When electrons in BaPtF (R-3m) is calculated with r²SCAN with spin–orbit coupling (remark: The undoped crystal's own electrons and holes change the coefficient by 10 μV/K or more up to 10¹⁸ per cm³ at 600 K and up to 10¹⁹ at 900 K, and the second set's often at heavier doping and lower temperature too. Those values hang on the gap, and on giving electrons and holes the same relaxation time. r2SCAN usually makes a gap too narrow. HSE06 gives these bands a gap of 0.75 eV), the maximum PF/τ at 300 K is 2.5 ×10¹⁰ W/(m K² s), the maximum PF/τ at 600 K is 6.9 ×10¹⁰ W/(m K² s) and the maximum PF/τ at 900 K is 21 ×10¹⁰ W/(m K² s).
When p-type carriers in Bi2ErO4I (P4/mmm) is calculated with r²SCAN with spin–orbit coupling, the maximum PF/τ at 300 K is 18 ×10¹⁰ W/(m K² s), the maximum PF/τ at 600 K is 34 ×10¹⁰ W/(m K² s) and the maximum PF/τ at 900 K is 50 ×10¹⁰ W/(m K² s).
We ran HSE06 with spin–orbit coupling on n-type conduction in PtCs3H5 (P4/mbm) and found that its maximum PF/τ at 300 K is 8.7 ×10¹⁰ W/(m K² s), its maximum PF/τ at 600 K is 22 ×10¹⁰ W/(m K² s) and its maximum PF/τ at 900 K is 34 ×10¹⁰ W/(m K² s).
We ran r²SCAN with spin–orbit coupling on p-type carriers in AlSiP (P3m1) and found that its maximum PF/τ at 300 K is 11 ×10¹⁰ W/(m K² s), its maximum PF/τ at 600 K is 29 ×10¹⁰ W/(m K² s) and its maximum PF/τ at 900 K is 53 ×10¹⁰ W/(m K² s).
We ran HSE06 with spin–orbit coupling on p-type carriers in Ga4MgO7 (C2/c) and found that its maximum PF/τ at 300 K is 5.4 ×10¹⁰ W/(m K² s), its maximum PF/τ at 600 K is 8.0 ×10¹⁰ W/(m K² s) and its maximum PF/τ at 900 K is 9.6 ×10¹⁰ W/(m K² s).
We ran HSE06 with spin–orbit coupling on p-type carriers in BeHgSe2 (I-42d) and found that its maximum PF/τ at 300 K is 7.4 ×10¹⁰ W/(m K² s), its maximum PF/τ at 600 K is 24 ×10¹⁰ W/(m K² s) and its maximum PF/τ at 900 K is 42 ×10¹⁰ W/(m K² s).
When p-type carriers in anticotunnite magnesium silicide is calculated with r²SCAN with spin–orbit coupling (remark: The undoped crystal's own electrons and holes change the coefficient by 10 μV/K or more up to 10²¹ per cm³ at 300 K, up to 10²¹ at 600 K and up to 10²¹ at 900 K, and the second set's often at heavier doping and lower temperature too. Those values hang on the overlap, and on giving electrons and holes the same relaxation time. r2SCAN can close a real gap), the maximum PF/τ at 300 K is 3.0 ×10¹⁰ W/(m K² s), the maximum PF/τ at 600 K is 9.8 ×10¹⁰ W/(m K² s) and the maximum PF/τ at 900 K is 16 ×10¹⁰ W/(m K² s).
We ran r²SCAN with spin–orbit coupling on n-type conduction in antimony trisulfide (P21/c) and found that its maximum PF/τ at 300 K is 5.2 ×10¹⁰ W/(m K² s), its maximum PF/τ at 600 K is 16 ×10¹⁰ W/(m K² s) and its maximum PF/τ at 900 K is 27 ×10¹⁰ W/(m K² s).
We ran HSE06 with spin–orbit coupling on electrons in SrTi(BO3)2 (R-3) and found that its maximum PF/τ at 300 K is 9.5 ×10¹⁰ W/(m K² s), its maximum PF/τ at 600 K is 20 ×10¹⁰ W/(m K² s) and its maximum PF/τ at 900 K is 22 ×10¹⁰ W/(m K² s).
We ran r²SCAN with spin–orbit coupling on p-type carriers in aluminum oxychloride (Pmmn) and found that its maximum PF/τ at 300 K is 17 ×10¹⁰ W/(m K² s), its maximum PF/τ at 600 K is 38 ×10¹⁰ W/(m K² s) and its maximum PF/τ at 900 K is 61 ×10¹⁰ W/(m K² s).
When holes in SrZnPF (P4/nmm) is calculated with HSE06 with spin–orbit coupling, the maximum PF/τ at 300 K is 29 ×10¹⁰ W/(m K² s), the maximum PF/τ at 600 K is 55 ×10¹⁰ W/(m K² s) and the maximum PF/τ at 900 K is 77 ×10¹⁰ W/(m K² s).
We ran HSE06 with spin–orbit coupling on n-type conduction in Zn2(HPO3)2·5H2O (P-1) and found that its maximum PF/τ at 300 K is 4.1 ×10¹⁰ W/(m K² s), its maximum PF/τ at 600 K is 11 ×10¹⁰ W/(m K² s) and its maximum PF/τ at 900 K is 16 ×10¹⁰ W/(m K² s).